DFT results

Task: estimate the r2SCAN result for SnZn3Ba2Ge4 (P-4m2).
Answer: bulk elastic modulus 56 GPa

Q: What does r2SCAN give for CoMnCaSi2 (I-4m2)?
A: The ⟨V_Bader⟩(Ca) is 12.6 Å^3, the ⟨V_Bader⟩(Mn) is 13.2 Å^3, the ⟨V_Bader⟩(Co) is 15.0 Å^3 and the ⟨V_Bader⟩(Si) is 19.1 Å^3.

Q: What does r²SCAN + SOC give for BaSbS2F (P-1)?
A: The VB spin splitting is 0.00 meV, the VB spin-splitting coefficient α is 0.00 eV Å, the spin splitting ΔCB is 0.00 meV and the SOC-induced spin-splitting parameter α (conduction band) is 0.00 eV Å.

Q: What does r2SCAN give for InAgBa6 (I4/mmm)?
A: The modulus of rigidity is 8.4 GPa, the Young modulus is 20.8 GPa, the negative ratio of transverse to axial strain is 0.24, the crystallographic density Dx is 4.19 g/cm^3, the bulk modulus under hydrostatic loading is 13.2 GPa and the elastic anisotropy index Aᵁ is 0.02.